Computed values

| crystal | space group | method | remark | mixing enthalpy with respect to R-3m CuAlO2 and R-3m CuScO2 [meV/atom] |
|---|---|---|---|---|
| Al2 Cu3 O6 Sc1 | C2/m, no. 12 | r²SCAN-L | doubtful: it includes the strain energy of another functional's geometry | 34.74 |